Computed values

When Mg2AgLa in Fm-3m is calculated with PBEsol, the B$_{0}$ is 50 GPa.